DFT (PBEsol) predicts that the band of the wag of SH2 bonded to Zn (the highest in wavenumber of 3 such; one mode per cell) at the reacting site after the step S-H* + MoO2Cl2 → S-MoO2Cl* + HCl on H2S/zb-ZnS(110) (one molecule per top-layer Zn, 1/3 dissociated into SH and H) (1.2 nm² supercell) (remark: the product may have lower forms) has a harmonic vibrational wavenumber ν̃ of 650 cm⁻¹.

PBEsol at r2SCAN's lattice predicts that Cd on In's site next to Si on In's site in zinc-blende InP in F-43m (charge 0, Cs symmetry, local vibrational mode: the 3rd highest of 8 found about its light atoms) (remark: further local modes may be missing) has a harmonic mode frequency ω (64-site supercell, Brillouin zone sampled at one point) of 393 cm⁻¹.

DFT (PBEsol) gives the band of the bend of OH bonded to Hf and Si (the higher in wavenumber of 2 such; one mode per cell) at the reacting site after the step O-Hf(C5H5)(OH)2* + H2O → O-Hf(OH)3* + CpH (earlier: HfCp(NMe2)3 binds at O-H and loses NMe2 as HNMe2, then H2O replaces the grafted group's NMe2 with OH, releasing HNMe2 (twice)) on α-cristobalite SiO2(101) with 4.9 single silanols per nm² (1.6 nm² cell) (remark: such values missed their lab check in r2SCAN+rVV10; the product may have lower forms) a harmonic vibrational wavenumber ν̃ of 1107 cm⁻¹.

r2SCAN+rVV10 predicts that the band of the rock of SiH2 bonded to Cl and O (mixed with the antisymmetric Al-O stretch of O bonded to two Al and Si; one mode per cell) at the reacting site after the step O-H* + SiH2Cl2 → O-SiH2Cl* + HCl on hydroxyl-terminated α-Al2O3(0001) (15.3 μ-OH/nm²) (1.4 nm² supercell) (remark: such values missed their lab check in r2SCAN+rVV10; the product may have lower forms) has a harmonic vibrational wavenumber ν̃ of 671 cm⁻¹.

r2SCAN meta-GGA predicts that Zn on Ga's site next to interstitial H in zinc-blende GaAs in F-43m (charge 0, C3v symmetry, local vibrational mode: the 2nd highest of 2, a bend or wag of H across its bonds to As and Zn, 2-fold degenerate) has an ω_harm of 389 cm⁻¹ and a harmonic mode frequency ω (64-site supercell, Brillouin zone sampled at one point) of 407 cm⁻¹.

r2SCAN+rVV10 predicts that a loss peak (mostly the O-H stretch of weakly hydrogen-bonded OH bonded to Ga and In) in the infrared difference spectrum (after less before, reacting groups only, field normal to the surface, 20 cm-1 line width) of the step O-H* + O-Si(SiCl3)Cl2* → (O)2Si(SiCl3)Cl* + HCl (earlier: Si2Cl6 binds at O-H and loses Cl as HCl; SiCl3 = trichlorosilyl) on InGaZnO4 (amorphous, surface OH: 6.9 nm⁻²) (1.2 nm² supercell) (remark: such values missed their lab check in r2SCAN+rVV10; one small patch, and a learned potential made the glass; the product may have lower forms) has a harmonic vibrational wavenumber ν̃ of 3709 cm⁻¹.

DFT (PBEsol) predicts that the band of the wag of SiH2 bonded to two Ge (one mode per cell) at the reacting site before the step SiH2* → SiH* + H* (bridging neighbouring atoms of two dimers in one row (Ge and Ge)) on Si(001)-2×1 surface with an Ge top layer, clean apart from the reacting site (2.4 nm² supercell) has a harmonic vibrational wavenumber ν̃ of 592 cm⁻¹.

DFT (PBEsol) predicts that the band of the bend of CH bonded to two C and Ru (the 2nd highest in wavenumber of 6 such; one mode per cell) at the reacting site after the step RuCp2 → Ru(C5H5)* + C5H5* on bare copper (111) substrate (0.9 nm² supercell) (remark: such values missed their lab check in r2SCAN+rVV10; the product may have lower forms) has a harmonic vibrational wavenumber ν̃ of 1214 cm⁻¹.

PBEsol at r2SCAN's lattice gives Hf on La's site next to N on O's site in hexagonal La2O3 in P-3m1 (charge -2, at a 4-fold site of O, C1 but nearly Cs symmetry, local vibrational mode: the highest of 2, mainly a stretch of Hf-N) (remark: its lab check passed, but had no case like this) an ω_harm of 666 cm⁻¹.

r2SCAN+rVV10 predicts that the band of the scissor of CH2 bonded to C and Ir (one mode per cell) at the reacting site after the step Ru(EtCp)2 → C14H17Ru* + H* (Ru(EtCp)2 dissociates at a C-H bond of an ethyl's CH3) on Ir(111), with a quarter layer of O in fcc hollows (2×2) (1.0 nm² cell) (remark: such values missed their lab check in r2SCAN+rVV10; the product may have lower forms) has a harmonic vibrational wavenumber ν̃ of 1418 cm⁻¹.

DFT (PBEsol) gives the band of the Si-H stretch of SiH bonded to three Mo (one mode per cell) at the reacting site before the step SiH3* → SiH2* + H* (earlier: SiH4 dissociates at its bond to H) on bare molybdenum (110) substrate (1.1 nm² supercell) (remark: such values missed their lab check in r2SCAN+rVV10) a harmonic vibrational wavenumber ν̃ of 2129 cm⁻¹.

rev-vdW-DF2 gives the band of the bend of CH bonded to two C and Pt (mixed with the C-C stretch of CH bonded to two C and Pt; the 3rd highest in wavenumber of 5 such; 3 modes per cell) at the reacting site after the step Pt(MeCp)Me3 → C9H15Pt* + H* (Pt(MeCp)Me3 dissociates at a C-H bond of the ring's methyl) on Ru(0001) covered by a quarter monolayer of hcp-hollow O in a (2×2) structure (1.0 nm² supercell) (remark: such values missed their lab check in r2SCAN+rVV10; the product may have lower forms) a harmonic band position averaged over modes with intensities as weights of 1030 cm⁻¹.

RPBE at r2SCAN's lattice gives the silicon–beryllium complex (Si_{Ga}–Be_{Ga}) in wurtzite gallium nitride in #186 (charge 0, Cs symmetry, local vibrational mode: the 2nd highest of 9, mainly a stretch of N-Si) (remark: may lie within the host's longitudinal optical band) an ω_harm of 766 cm⁻¹.

rev-vdW-DF2 gives the band of the O-H stretch of hydrogen-bonded OH bonded to two Hf (one mode per cell) at the reacting site before the step O-H* + AlMe3 → O-AlMe2* + CH4 on hydroxylated (-111) face of monoclinic-phase HfO2 with singly coordinated OH at 2.3 nm⁻² and bridging OH at 2.3 nm⁻² (1.3 nm² supercell) (remark: such values missed their lab check in r2SCAN+rVV10) a harmonic vibrational wavenumber ν̃ of 2949 cm⁻¹.

DFT (PBEsol) predicts that the band of the rock of CH3 bonded to N (the highest in wavenumber of 3 such; 3 modes per cell) at the reacting site after the step N-H* + Hf(NMe2)4 → N-Hf(NMe2)3* + HNMe2 on NH2/NH-terminated β-Si3N4(10-10) (4.5 NH2 nm⁻², 4.5 NH nm⁻²) (1.3 nm² supercell) (remark: such values missed their lab check in r2SCAN+rVV10; the product may have lower forms) has a harmonic band position averaged over modes with intensities as weights of 1223 cm⁻¹.

rev-vdW-DF2 predicts that the band of the torsion of NH2 bonded to Al (mixed with the wag of NH2 bonded to Al; one mode per cell) at the reacting site after the step N-H* + N-Hf(NH2)3* → (N)2Hf(NH2)2* + NH3 (earlier: HfCl4 binds at N-H and loses Cl as HCl, then NH3 replaces the grafted group's Cl with NH2, releasing HCl (three times)) on NH2/H-terminated AlN(10-10) (one NH2 on each surface Al, one H on each surface N) (0.9 nm² supercell) (remark: the product may have lower forms; less sure, as it couples to atoms that were held) has a harmonic vibrational wavenumber ν̃ of 580 cm⁻¹.

r2SCAN meta-GGA gives Ca on La's site next to interstitial H in rhombohedral LaAlO3 in R-3c (charge 0, C1 symmetry, local vibrational mode: the highest of 3, mainly a stretch of O-H) (remark: rough, as the stretch pulls hard on its neighbours) an ω_harm of 3212 cm⁻¹, a harmonic wavenumber with deuterium substituted for the hydrogen atom of the defect of 2341 cm⁻¹ and a harmonic LVM frequency with one ¹⁶O located 0.99 Å from the defect H replaced by ¹⁸O of 3201 cm⁻¹.

rev-vdW-DF2 predicts that the band of the Sn-O stretch of O bonded to Hf and two Sn (mixed with the skeletal bend at Hf bonded to three Cl and three O; skeletal bend at Sn bonded to six O; one mode per cell) at the reacting site after the step HfCl4 → HfCl3* + Cl* on bare rutile-type SnO2(110) (1.3 nm² supercell) (remark: such values missed their lab check in r2SCAN+rVV10; the product may have lower forms; less sure, as it couples to atoms that were held) has a harmonic vibrational wavenumber ν̃ of 455 cm⁻¹.

PBEsol at r2SCAN's lattice gives the vacancy–magnesium complex (V_{C}–Mg_{Si}) in 4H-silicon carbide (4H polytype, charge 0, Cs symmetry, local vibrational mode: the 3rd highest of 3, mostly of atoms other than the defect's Mg, in a phonon gap) (remark: its lab check passed, but had no case like this) an ω_harm of 673 cm⁻¹.

RPBE at r2SCAN's lattice gives the nitrogen–nitrogen complex (N_{O}–N_{O}) in m-zirconium dioxide (charge +1, at a 3-fold site of O, C1 symmetry, local vibrational mode: the only one, mainly a stretch of N-N) (remark: its lab check passed, but had no case like this) an ω_harm of 1135 cm⁻¹.